Simulation summary

* AgIn₂S₃I in Cm, no. 8: DD-r²SCANH with spin-orbit coupling excess of the least direct gap over the band gap by DD-r2SCANH 0.00 eV
* chalcopyrite AgGaS2 in I-42d: DD-r²SCANH with spin-orbit coupling excess of the least direct gap over the band gap by DD-r2SCANH 0.00 eV